Relaxed structures from a DFT study of these cases:
- F on N's site with added H near the interface of Si3N4 on the polar faces of GaN
- F on N's site near the interface of Si3N4 on the polar faces of GaN

They can include metastable forms and reference structures, such as a clean host or a free molecule. Learned potentials proposed many of the starting structures, and made any amorphous part.

A periodic cell (FGa75H22N145Si50, charge +2, net moment 1 μB), relaxed in r2SCAN:
293
Lattice="11.4786 0 0 -0.4415 11.4701 0 -0.2932 -0.2245 23.9293" pbc="T T T"
H 7.234 10.302 0.017
N 10.164 1.232 0.438
N 0.033 6.639 0.542
N 9.182 4.411 0.684
N 6.987 1.972 0.782
N 3.838 2.725 0.834
N 0.754 3.584 0.836
N 6.129 4.992 0.755
N 2.172 8.865 0.805
N 10.533 9.643 0.759
N 4.3 11.097 0.776
N 3.055 5.785 0.852
N 8.299 7.364 0.919
N 5.263 8.088 0.882
N 1.678 0.467 1.011
N 7.416 10.407 1.004
Ga 8.725 2.514 1.238
Ga 10.124 7.838 1.336
Ga 9.223 10.979 1.307
Ga 6.54 0.281 1.439
Ga 0.319 1.767 1.389
Ga 5.701 3.191 1.396
Ga 10.943 4.901 1.413
Ga 4.751 6.271 1.398
Ga 1.782 7.029 1.357
Ga 0.821 10.11 1.38
Ga 3.467 0.939 1.478
Ga 2.581 4.101 1.46
Ga 7.841 5.57 1.451
Ga 3.923 9.341 1.484
Ga 6.995 8.619 1.555
N 0.355 1.75 3.336
N 8.795 2.508 3.254
N 10.967 4.845 3.332
N 1.687 7.106 3.342
N 10.103 7.859 3.303
N 0.814 10.147 3.33
N 9.219 10.947 3.286
N 6.528 0.206 3.39
N 3.466 0.955 3.402
N 5.648 3.265 3.354
N 2.566 4.015 3.401
N 7.871 5.558 3.375
N 4.806 6.328 3.368
N 3.904 9.374 3.4
N 6.998 8.621 3.461
Ga 7.008 2.006 3.95
Ga 1.679 0.465 4.006
Ga 10.078 1.242 3.991
Ga 3.898 2.756 4.026
Ga 0.802 3.533 4.001
Ga 9.212 4.271 3.961
Ga 6.088 5.038 3.998
Ga 3.021 5.822 3.979
Ga -0.055 6.614 4.011
Ga 8.347 7.343 4.011
Ga 5.222 8.088 4.046
Ga 2.125 8.87 4.016
Ga 10.52 9.657 3.966
Ga 7.452 10.438 3.995
Ga 4.349 11.159 4.054
N 10.093 1.229 5.948
N 7.002 1.997 5.918
N 9.221 4.268 5.908
N 6.089 5.033 5.936
N 3.014 5.819 5.944
N 10.53 9.657 5.926
N 7.454 10.431 5.946
N 1.681 0.466 5.958
N 3.889 2.749 5.968
N 0.803 3.523 5.95
N -0.072 6.595 5.962
N 8.335 7.349 5.969
N 5.213 8.104 5.98
N 2.121 8.889 5.961
N 4.337 11.168 5.99
Ga 7.867 5.518 6.495
Ga 6.98 8.652 6.539
Ga 6.554 0.222 6.59
Ga 3.443 0.974 6.619
Ga 0.375 1.746 6.625
Ga 8.758 2.494 6.574
Ga 5.662 3.245 6.58
Ga 2.571 4.036 6.598
Ga 10.972 4.8 6.588
Ga 4.777 6.309 6.597
Ga 1.707 7.098 6.596
Ga 10.11 7.892 6.584
Ga 3.886 9.382 6.61
Ga 0.807 10.162 6.627
Ga 9.216 10.921 6.606
N 7.856 5.512 8.426
N 6.544 0.2 8.549
N 8.752 2.497 8.527
N 5.65 3.23 8.528
N 10.979 4.812 8.546
N 1.7 7.106 8.54
N 6.984 8.648 8.504
N 3.89 9.365 8.549
N 3.441 0.972 8.566
N 0.388 1.745 8.592
N 2.569 4.035 8.553
N 4.786 6.3 8.55
N 10.078 7.919 8.58
N 0.812 10.159 8.593
N 9.22 10.919 8.567
Ga 8.292 7.316 8.84
Ga 9.196 4.295 9.107
Ga 6.104 5.002 9.146
Ga 5.227 8.094 9.15
Ga 10.088 1.242 9.188
Ga 6.983 1.985 9.18
Ga 3.88 2.756 9.209
Ga 0.826 3.534 9.242
Ga 3.002 5.815 9.198
Ga -0.068 6.619 9.153
Ga 2.133 8.875 9.23
Ga 7.448 10.421 9.176
Ga 4.315 11.152 9.174
Ga 1.707 0.461 9.284
Ga 10.55 9.713 9.311
F 7.661 6.894 10.646
N 9.178 4.352 11.037
N 10.073 1.272 11.123
N 6.042 4.907 11.106
N 2.99 5.827 11.144
N -0.101 6.699 11.075
N 5.269 8.074 11.09
N 7.442 10.452 11.142
N 4.28 11.11 11.11
N 6.986 1.976 11.15
N 3.852 2.759 11.16
N 0.806 3.573 11.235
N 2.158 8.857 11.185
N 1.737 0.482 11.259
N 10.654 9.875 11.342
H 8.711 8.314 11.487
Ga 6.471 0.185 11.716
Ga 8.777 2.554 11.694
Ga 10.939 4.913 11.658
Ga 4.782 6.264 11.709
Ga 0.357 1.747 11.85
Ga 5.604 3.163 11.787
Ga 7.734 5.353 11.802
Ga 1.677 7.079 11.826
Ga 6.973 8.708 11.76
Ga 3.94 9.301 11.762
Ga 3.493 0.982 11.867
Ga 2.587 4.074 11.929
Ga 10.248 8.077 11.855
Ga 9.152 11.044 11.885
Ga 1.001 10.179 12.031
H 3.79 1.121 13.446
H 0.208 1.538 13.383
N 6.116 -0.02 13.546
N 8.95 2.966 13.543
N 10.827 5.207 13.592
N 8.145 5.796 13.582
N 5.045 6.083 13.596
N 7.006 8.256 13.581
N 1.431 7.133 13.748
N 10.06 7.841 13.702
N 4.085 8.676 13.746
N 2.955 4.276 13.8
N 9.041 -0.001 13.926
N 5.574 3.114 13.861
H 0.02 4.531 13.996
N 1.605 9.829 13.962
H 6.55 3.352 14.073
Si 9.197 4.578 14.086
Si 8.443 7.437 14.148
H 4.299 9.609 14.134
Si 5.507 7.591 14.202
Si -0.169 6.827 14.307
Si 4.562 4.635 14.359
H 0.456 2.654 14.46
Si 2.411 8.344 14.49
H 9.343 10.979 14.48
Si 5.591 1.309 14.576
Si 6.975 11.176 14.622
Si 8.84 1.723 14.71
N 0.559 3.397 15.155
N 7.261 1.372 15.27
Si 2.184 3.896 15.274
Si 0.907 10.597 15.255
N 1.525 0.805 15.504
N 9.217 4.337 15.748
N 10.679 10.636 15.671
N 3.38 2.727 15.846
N 4.661 0.441 15.904
N 10.101 1.835 15.905
N 5.709 7.638 15.906
N 8.48 7.836 15.857
N 6.607 10.161 15.921
N -0.364 6.767 16.039
N 4.723 4.819 16.087
Si 10.624 3.455 16.181
N 2.82 8.035 16.173
Si -0.1 0.797 16.278
Si 3.025 1.167 16.282
H 9.055 5.118 16.371
N 1.967 5.243 16.404
Si 7.053 8.575 16.447
Si 9.82 7.569 16.906
Si 4.39 7.916 16.907
N 1.298 10.02 16.894
Si 5.283 10.85 16.919
Si 4.55 3.327 16.983
H 6.434 2.046 17.068
Si 3.463 5.381 17.206
Si 0.519 5.731 17.174
Si -0.357 10.186 17.294
N 4.263 9.565 17.535
N 11.084 4.191 17.626
Si 2.523 9.16 17.603
N 5.705 2.344 17.722
H 6.818 6.033 17.843
N 2.595 1.341 17.93
N 10.314 8.903 17.94
N -0.142 0.305 17.999
N 9.407 6.419 18.094
N 4.08 6.684 18.105
N 6.864 0.105 18.172
N 3.509 3.987 18.202
N 7.097 8.752 18.156
H 2.041 0.602 18.335
N 0.617 6.731 18.603
H 8.744 2.128 18.656
Si 7.935 5.978 18.8
Si 2.68 2.718 18.939
Si 7.381 10.345 18.882
N 9.644 2.19 19.127
Si 10.066 3.87 19.062
Si 5.927 1.258 19.153
N 8.363 4.413 19.342
N 2.12 8.838 19.337
Si 10.363 0.668 19.411
Si 10.575 6.495 19.38
N 8.987 10.654 19.506
Si 10.12 9.281 19.644
Si 6.511 8.111 19.722
Si 4.287 6.264 19.829
Si 1.619 7.256 19.947
N 4.987 -0.081 19.959
N 1.315 3.014 19.988
N 3.817 2.286 20.128
N 10.937 4.96 20.086
N 5.438 4.889 20.173
N 2.577 5.847 20.279
N 7.508 6.849 20.254
N 9.911 7.757 20.323
N 4.903 7.912 20.278
N 6.648 9.741 20.321
N 6.407 2.459 20.374
Si 7.12 4.025 20.436
N 2.146 0.305 20.511
Si 1.137 4.646 20.615
N -0.019 9.874 20.6
Si 1.725 10.049 20.579
Si 3.78 0.726 20.793
Si 4.903 3.355 20.752
Si 4.791 9.72 20.803
N 10.988 0.922 21.134
Si 1.128 1.577 21.052
H -0.383 10.689 21.11
Si 8.703 7.365 21.472
H 0.171 8.219 21.525
N 0.717 7.358 21.571
N 3.143 9.865 21.683
Si 7.272 10.084 21.916
N 8.365 0.28 22.147
N 7.362 4.298 22.176
N 0.788 4.813 22.329
N 8.222 8.741 22.33
N 4.514 3.632 22.411
N 9.555 6.019 22.367
N 5.541 10.135 22.411
H 7.557 0.824 22.474
N 4.069 0.927 22.479
Si 9.799 1.258 22.475
N 10.115 3.028 22.521
N 1.65 2.241 22.577
H 5.488 6.126 22.556
Si -0.154 6.228 22.643
Si 8.966 4.397 22.833
Si 5.785 4.729 22.929
Si 4.063 10.817 22.948
Si 3.437 2.403 23.039
Si 0.366 3.343 23.038
H 1.941 8.619 23.712
H 10.143 9.384 23.668
H 7.95 7.301 23.837
H 5.014 7.924 23.791

A periodic cell (FGa75H22N145Si50, charge +3), relaxed in r2SCAN:
293
Lattice="11.4786 0 0 -0.4415 11.4701 0 -0.2932 -0.2245 23.9293" pbc="T T T"
H 7.21 10.298 0.026
N 10.152 1.231 0.441
N 0.026 6.627 0.548
N 9.179 4.403 0.689
N 1.677 0.432 0.844
N 6.984 1.968 0.801
N 3.833 2.713 0.841
N 0.756 3.563 0.838
N 6.125 4.982 0.766
N 2.159 8.856 0.825
N 10.528 9.632 0.781
N 4.296 11.092 0.783
N 3.05 5.774 0.872
N 8.296 7.353 0.931
N 5.256 8.079 0.892
N 7.404 10.402 1.013
Ga 8.731 2.499 1.233
Ga 0.394 1.679 1.346
Ga 10.126 7.836 1.337
Ga 9.22 10.971 1.295
Ga 6.517 0.276 1.437
Ga 3.366 0.901 1.444
Ga 5.682 3.173 1.397
Ga 10.946 4.872 1.41
Ga 4.745 6.262 1.4
Ga 1.778 7.03 1.352
Ga 0.832 10.18 1.367
Ga 2.575 4.082 1.456
Ga 7.839 5.557 1.453
Ga 3.908 9.338 1.48
Ga 6.989 8.612 1.551
N 0.344 1.742 3.331
N 8.783 2.505 3.263
N 10.958 4.83 3.337
N 1.683 7.09 3.348
N 10.092 7.844 3.316
N 9.206 10.938 3.29
N 6.516 0.2 3.398
N 3.46 0.948 3.402
N 5.639 3.26 3.367
N 2.558 4.001 3.407
N 7.863 5.547 3.385
N 4.803 6.318 3.383
N 3.896 9.365 3.407
N 0.802 10.122 3.356
N 6.988 8.611 3.467
Ga 7 1.999 3.933
Ga 10.517 9.649 3.944
Ga 1.668 0.452 3.957
Ga 10.079 1.241 3.962
Ga 3.887 2.733 4.01
Ga 0.792 3.507 3.979
Ga 9.203 4.263 3.958
Ga 6.084 5.027 3.996
Ga 3.012 5.805 3.958
Ga -0.057 6.596 3.99
Ga 8.336 7.332 3.995
Ga 5.209 8.083 4.036
Ga 2.11 8.861 3.997
Ga 7.439 10.433 3.972
Ga 4.327 11.158 4.036
N 10.078 1.232 5.94
N 6.992 1.992 5.923
N 9.206 4.271 5.929
N 3.008 5.803 5.942
N 10.51 9.65 5.931
N 7.426 10.422 5.942
N 1.67 0.459 5.951
N 3.883 2.741 5.975
N 0.795 3.507 5.95
N 6.092 5.029 5.954
N -0.069 6.573 5.955
N 8.319 7.34 5.976
N 5.203 8.097 5.991
N 2.116 8.874 5.963
N 4.32 11.161 5.996
Ga 7.86 5.522 6.506
Ga 10.107 7.867 6.523
Ga 6.97 8.645 6.515
Ga 9.186 10.928 6.549
Ga 6.532 0.221 6.563
Ga 3.424 0.967 6.596
Ga 0.363 1.731 6.596
Ga 8.747 2.49 6.56
Ga 5.652 3.238 6.563
Ga 2.56 4.023 6.574
Ga 10.97 4.781 6.567
Ga 4.765 6.296 6.57
Ga 1.707 7.085 6.567
Ga 3.873 9.377 6.589
Ga 0.802 10.155 6.569
N 6.514 0.208 8.548
N 8.741 2.502 8.534
N 5.645 3.237 8.532
N 10.981 4.787 8.544
N 7.856 5.545 8.494
N 4.774 6.289 8.539
N 1.708 7.095 8.534
N 10.09 7.876 8.528
N 6.977 8.639 8.525
N 9.17 10.928 8.521
N 3.417 0.965 8.575
N 0.369 1.722 8.596
N 2.558 4.021 8.551
N 3.873 9.359 8.553
N 0.8 10.142 8.577
Ga 8.305 7.338 8.814
Ga 9.202 4.293 9.102
Ga 6.095 5.008 9.123
Ga -0.051 6.586 9.101
Ga 5.205 8.077 9.1
Ga 10.511 9.687 9.102
Ga 7.407 10.433 9.138
Ga 1.68 0.437 9.25
Ga 10.067 1.23 9.166
Ga 6.973 1.99 9.16
Ga 3.875 2.752 9.184
Ga 0.824 3.505 9.225
Ga 3 5.794 9.175
Ga 2.116 8.863 9.199
Ga 4.293 11.149 9.153
H 9.149 9.32 10.795
N 9.195 4.372 11.042
N -0.018 6.618 11.043
F 8.246 7.326 10.998
N 10.046 1.257 11.124
N 6.983 1.981 11.144
N 6.118 4.979 11.092
N 3.014 5.792 11.136
N 5.243 8.027 11.054
N 10.082 9.625 11.093
N 7.37 10.427 11.144
N 4.241 11.097 11.11
N 3.879 2.77 11.151
N 0.821 3.516 11.241
N 2.14 8.831 11.195
N 1.682 0.417 11.263
Ga 6.415 0.212 11.719
Ga 8.763 2.577 11.688
Ga 10.971 4.851 11.666
Ga 4.786 6.236 11.716
Ga 3.958 9.275 11.742
Ga 5.636 3.201 11.78
Ga 7.795 5.425 11.802
Ga 1.735 7.025 11.84
Ga 6.817 8.748 11.787
Ga 3.487 1.017 11.854
Ga 0.325 1.718 11.872
Ga 2.593 4.048 11.939
Ga 10.434 7.936 11.857
Ga 9.005 11.128 11.949
Ga 1.366 10.247 12.197
H 3.628 1.08 13.427
H 0.189 1.483 13.399
N 8.957 2.968 13.538
N 6.112 0.025 13.556
N 10.837 5.2 13.593
N 8.151 5.799 13.607
N 5.053 6.076 13.596
N 10.058 7.83 13.644
N 7.013 8.249 13.558
N 1.428 7.144 13.746
N 4.101 8.662 13.737
N 2.955 4.287 13.8
N 9.04 -0.003 13.934
N 5.58 3.122 13.861
H 0.021 4.52 14.02
N 1.665 9.826 14.025
H 6.554 3.371 14.074
Si 9.203 4.576 14.099
H 4.308 9.592 14.136
Si 8.442 7.44 14.153
Si 5.517 7.574 14.217
Si -0.164 6.808 14.321
Si 4.56 4.634 14.373
H 0.472 2.639 14.476
Si 2.447 8.303 14.526
H 9.348 10.977 14.489
Si 5.625 1.344 14.628
Si 6.968 11.194 14.639
Si 8.854 1.745 14.728
N 0.565 3.402 15.148
N 7.285 1.388 15.289
Si 2.189 3.905 15.282
Si 0.927 10.604 15.304
N 1.54 0.807 15.508
N 10.697 10.631 15.676
N 3.395 2.738 15.837
N 9.224 4.324 15.753
N 8.498 7.869 15.84
N 4.675 0.457 15.909
N 10.122 1.834 15.899
N 5.728 7.644 15.907
N 6.605 10.168 15.917
N -0.369 6.779 16.034
N 4.723 4.835 16.089
Si 10.639 3.453 16.195
N 2.84 8.02 16.183
Si -0.089 0.795 16.299
Si 3.039 1.183 16.291
H 9.046 5.092 16.391
N 1.964 5.258 16.397
Si 7.066 8.591 16.459
Si 9.819 7.579 16.921
Si 4.412 7.915 16.927
N 1.307 10.002 16.91
Si 5.29 10.861 16.943
Si 4.555 3.343 16.997
H 6.465 2.086 17.102
Si 3.458 5.394 17.215
Si 0.519 5.736 17.188
Si -0.352 10.186 17.317
N 4.268 9.567 17.529
N 11.093 4.201 17.626
Si 2.534 9.154 17.638
N 5.708 2.361 17.729
H 6.827 6.031 17.837
N 2.597 1.355 17.925
N 10.308 8.908 17.947
N -0.133 0.308 18.003
N 9.407 6.419 18.089
N 4.089 6.69 18.111
N 6.86 0.115 18.176
N 3.499 3.997 18.194
N 7.103 8.763 18.157
H 2.076 0.605 18.354
N 0.617 6.746 18.599
H 8.709 2.139 18.759
Si 7.934 5.977 18.806
Si 2.684 2.726 18.948
Si 7.382 10.359 18.896
N 9.66 2.196 19.111
Si 10.071 3.875 19.073
Si 5.908 1.269 19.171
N 8.368 4.414 19.346
N 2.123 8.84 19.349
Si 10.372 0.677 19.432
Si 10.576 6.502 19.387
N 8.991 10.666 19.502
Si 6.514 8.117 19.735
Si 10.115 9.288 19.662
Si 4.294 6.264 19.848
N 4.982 -0.085 19.953
N 1.317 3.021 19.974
Si 1.617 7.259 19.965
N 3.85 2.278 20.099
N 10.944 4.969 20.083
N 5.439 4.888 20.17
N 2.579 5.851 20.278
N 7.508 6.85 20.251
N 9.903 7.761 20.323
N 4.905 7.916 20.28
N 6.651 9.746 20.324
N 6.421 2.461 20.381
Si 7.126 4.029 20.45
N 2.15 0.314 20.503
Si 1.141 4.645 20.628
N -0.019 9.882 20.6
Si 1.726 10.06 20.597
Si 3.784 0.726 20.8
Si 4.91 3.354 20.765
Si 4.787 9.724 20.817
N 10.997 0.927 21.139
Si 1.137 1.588 21.062
H -0.379 10.696 21.119
Si 8.7 7.363 21.482
H 0.172 8.227 21.529
N 0.711 7.362 21.569
N 3.143 9.87 21.685
Si 7.268 10.089 21.928
N 8.366 0.282 22.138
N 7.364 4.301 22.183
N 0.782 4.825 22.332
N 8.213 8.74 22.328
N 4.515 3.632 22.415
N 9.552 6.019 22.367
N 5.535 10.141 22.413
H 7.558 0.831 22.456
N 4.082 0.936 22.474
Si 9.802 1.255 22.498
N 1.677 2.293 22.543
N 10.121 3.03 22.519
H 5.489 6.121 22.566
Si -0.16 6.231 22.654
Si 8.97 4.392 22.84
Si 5.784 4.724 22.943
Si 3.428 2.401 23.048
Si 0.38 3.346 23.044
Si 4.054 10.824 22.963
H 1.926 8.629 23.732
H 10.16 9.386 23.688
H 7.946 7.283 23.849
H 5.004 7.91 23.801

A periodic cell (FGa75H22N145Si50, charge +1), relaxed in r2SCAN:
293
Lattice="11.4786 0 0 -0.4415 11.4701 0 -0.2932 -0.2245 23.9293" pbc="T T T"
H 7.199 10.316 0.019
N 10.153 1.231 0.438
N 0.028 6.626 0.547
N 9.181 4.403 0.684
N 1.674 0.431 0.833
N 6.982 1.97 0.792
N 3.831 2.713 0.838
N 0.757 3.562 0.834
N 6.125 4.982 0.764
N 2.154 8.857 0.822
N 10.525 9.633 0.775
N 4.295 11.091 0.78
N 3.047 5.774 0.862
N 8.293 7.353 0.921
N 5.249 8.079 0.884
N 7.401 10.406 1.005
Ga 8.729 2.5 1.234
Ga 10.123 7.837 1.336
Ga 9.217 10.973 1.297
Ga 6.514 0.28 1.439
Ga 3.359 0.901 1.444
Ga 0.393 1.678 1.351
Ga 5.68 3.173 1.399
Ga 10.947 4.871 1.412
Ga 4.741 6.261 1.402
Ga 1.777 7.031 1.358
Ga 0.827 10.182 1.371
Ga 2.574 4.083 1.459
Ga 7.839 5.557 1.452
Ga 6.984 8.614 1.54
Ga 3.902 9.339 1.481
N 0.339 1.745 3.329
N 8.776 2.511 3.257
N 10.953 4.831 3.332
N 1.678 7.094 3.344
N 10.085 7.846 3.307
N 9.198 10.942 3.284
N 6.506 0.206 3.392
N 3.448 0.951 3.397
N 5.63 3.263 3.362
N 2.55 4.005 3.405
N 7.856 5.548 3.377
N 4.793 6.32 3.377
N 6.978 8.614 3.45
N 3.886 9.368 3.403
N 0.793 10.125 3.351
Ga 6.992 2.005 3.941
Ga 1.657 0.451 3.976
Ga 10.072 1.247 3.966
Ga 3.877 2.735 4.018
Ga 0.785 3.51 3.992
Ga 9.198 4.269 3.966
Ga 6.076 5.03 4.001
Ga 3.004 5.809 3.973
Ga -0.064 6.599 3.995
Ga 8.325 7.336 3.994
Ga 5.201 8.087 4.038
Ga 2.098 8.866 4.011
Ga 10.509 9.651 3.953
Ga 7.426 10.434 3.971
Ga 4.316 11.163 4.039
N 10.068 1.244 5.93
N 6.981 2.002 5.918
N 9.2 4.281 5.926
N 6.077 5.033 5.95
N 2.994 5.81 5.944
N -0.079 6.58 5.943
N 10.494 9.653 5.924
N 7.405 10.427 5.926
N 1.651 0.457 5.957
N 3.867 2.743 5.974
N 0.782 3.515 5.954
N 8.301 7.343 5.953
N 5.19 8.102 5.98
N 2.098 8.883 5.966
N 4.304 11.169 5.985
Ga 7.847 5.529 6.513
Ga 10.088 7.864 6.531
Ga 6.958 8.647 6.524
Ga 9.166 10.937 6.543
Ga 6.515 0.229 6.567
Ga 3.405 0.968 6.615
Ga 0.353 1.737 6.617
Ga 8.737 2.501 6.567
Ga 5.635 3.244 6.576
Ga 2.548 4.029 6.595
Ga 10.964 4.799 6.593
Ga 4.752 6.305 6.585
Ga 1.69 7.093 6.592
Ga 3.861 9.384 6.598
Ga 0.778 10.155 6.612
N 6.488 0.228 8.532
N 8.727 2.52 8.529
N 5.622 3.242 8.534
N 7.836 5.543 8.48
N 4.761 6.299 8.541
N 1.695 7.104 8.536
N 10.059 7.866 8.493
N 6.961 8.645 8.508
N 3.867 9.375 8.538
N 9.131 10.952 8.485
N 3.389 0.965 8.575
N 0.358 1.733 8.599
N 2.544 4.026 8.557
N 10.974 4.82 8.557
N 0.755 10.134 8.61
Ga 8.283 7.333 8.852
Ga 9.196 4.311 9.113
Ga 6.079 5.013 9.138
Ga 5.19 8.092 9.123
Ga 10.436 9.674 9.119
Ga 7.373 10.446 9.134
Ga 10.053 1.237 9.159
Ga 6.96 2.001 9.168
Ga 3.851 2.747 9.21
Ga 2.983 5.804 9.196
Ga -0.068 6.635 9.179
Ga 2.119 8.868 9.244
Ga 4.27 11.159 9.171
Ga 1.658 0.431 9.311
Ga 0.804 3.523 9.252
H 8.89 9.048 10.672
F 8.057 7.247 10.916
N 9.737 9.528 10.946
N 9.199 4.39 11.043
N 10.032 1.247 11.109
N 6.98 2.004 11.145
N 6.109 4.974 11.095
N 3.023 5.779 11.144
N -0.023 6.742 11.095
N 5.247 8.032 11.062
N 7.252 10.461 11.117
N 4.224 11.125 11.111
N 3.86 2.754 11.167
N 0.79 3.55 11.25
N 2.266 8.817 11.175
N 1.677 0.405 11.29
Ga 6.373 0.246 11.719
Ga 8.776 2.59 11.682
Ga 10.969 4.972 11.66
Ga 4.785 6.247 11.717
Ga 5.615 3.207 11.776
Ga 7.794 5.445 11.796
Ga 1.755 7.061 11.831
Ga 6.809 8.757 11.789
Ga 3.963 9.307 11.767
Ga 8.947 11.08 11.837
Ga 3.431 0.974 11.879
Ga 0.325 1.706 11.863
Ga 2.578 4.048 11.936
Ga 10.812 8.44 12.057
Ga 1.063 10.053 12.207
H 3.741 1.131 13.448
H 0.149 1.542 13.397
N 8.965 2.966 13.534
N 6.102 0 13.556
N 10.851 5.204 13.603
N 8.158 5.793 13.607
N 5.076 6.065 13.599
N 7.043 8.251 13.56
N 10.08 7.821 13.672
N 2.965 4.277 13.807
N 1.463 7.159 13.77
N 4.157 8.639 13.758
N 9.028 -0.014 13.894
N 5.586 3.119 13.861
H 0.039 4.519 13.995
H 6.563 3.362 14.068
Si 9.218 4.575 14.088
Si 8.486 7.439 14.129
H 4.353 9.574 14.147
N 1.848 9.866 14.093
Si 5.552 7.563 14.215
Si -0.145 6.823 14.314
Si 4.573 4.629 14.367
H 9.347 10.957 14.41
H 0.482 2.644 14.463
Si 2.491 8.324 14.541
Si 5.602 1.327 14.601
Si 6.97 11.184 14.622
Si 8.858 1.725 14.699
N 0.582 3.385 15.162
N 7.283 1.377 15.268
Si 2.203 3.893 15.286
Si 1.001 10.587 15.304
N 1.559 0.804 15.515
N 9.235 4.314 15.748
N 10.749 10.603 15.665
N 3.412 2.73 15.85
N 8.513 7.854 15.842
N 4.69 0.453 15.928
N 10.127 1.812 15.882
N 5.756 7.626 15.916
N 6.622 10.162 15.917
N -0.346 6.762 16.044
N 4.738 4.828 16.091
Si 10.646 3.435 16.184
N 2.869 7.993 16.216
Si -0.072 0.773 16.264
Si 3.053 1.174 16.296
H 9.075 5.093 16.375
N 1.981 5.236 16.416
Si 7.089 8.582 16.45
Si 9.84 7.571 16.906
Si 4.442 7.902 16.934
N 1.348 10.021 16.949
Si 5.307 10.851 16.934
Si 4.574 3.337 16.996
H 6.464 2.06 17.081
Si 3.479 5.389 17.216
Si 0.531 5.724 17.183
Si -0.318 10.177 17.305
N 4.303 9.555 17.547
N -0.384 4.184 17.625
Si 2.565 9.139 17.638
N 5.734 2.359 17.732
H 6.839 6.027 17.838
N 2.615 1.351 17.936
N 10.336 8.899 17.943
N -0.13 0.3 17.989
N 9.421 6.419 18.091
N 4.126 6.672 18.125
N 6.886 0.11 18.177
N 3.527 3.993 18.205
N 7.124 8.757 18.157
H 2.073 0.605 18.345
N 0.634 6.726 18.61
H 8.746 2.122 18.677
Si 7.95 5.974 18.8
Si 2.696 2.725 18.945
Si 7.402 10.349 18.891
N 9.661 2.186 19.117
Si 10.079 3.866 19.064
Si 5.94 1.262 19.163
N 8.376 4.409 19.344
Si 10.386 0.668 19.413
Si 10.588 6.495 19.384
N 2.15 8.823 19.36
N 9.008 10.654 19.506
Si 10.137 9.28 19.648
Si 6.528 8.113 19.728
Si 4.31 6.258 19.85
N 5 -0.08 19.955
N 1.321 3.016 19.969
Si 1.634 7.248 19.967
N 3.839 2.287 20.122
N 10.947 4.959 20.085
N 5.455 4.883 20.183
N 7.521 6.846 20.25
N 2.595 5.842 20.289
N 9.921 7.757 20.324
N 4.923 7.91 20.29
N 6.662 9.742 20.322
N 6.426 2.456 20.383
Si 7.134 4.025 20.445
N 2.163 0.306 20.509
Si 1.146 4.638 20.623
N -0.001 9.875 20.597
Si 1.743 10.05 20.592
Si 3.796 0.728 20.797
Si 4.919 3.349 20.768
Si 4.803 9.723 20.814
N 11.007 0.924 21.132
Si 1.148 1.583 21.055
H -0.363 10.689 21.111
Si 8.713 7.36 21.475
H 0.187 8.222 21.532
N 0.724 7.356 21.577
N 3.159 9.866 21.686
Si 7.28 10.084 21.923
N 8.378 0.276 22.136
N 7.372 4.296 22.181
N 0.788 4.819 22.33
N 8.223 8.735 22.326
N 4.525 3.629 22.419
N 9.559 6.015 22.365
N 5.549 10.142 22.413
H 7.571 0.821 22.465
N 4.092 0.934 22.475
Si 9.813 1.252 22.491
N 1.683 2.29 22.539
N 10.127 3.026 22.517
H 5.502 6.12 22.565
Si -0.152 6.227 22.654
Si 8.977 4.389 22.838
Si 5.792 4.721 22.942
Si 3.433 2.399 23.046
Si 0.386 3.341 23.041
Si 4.063 10.822 22.96
H 1.92 8.629 23.729
H 10.156 9.388 23.683
H 7.948 7.281 23.838
H 4.99 7.908 23.793
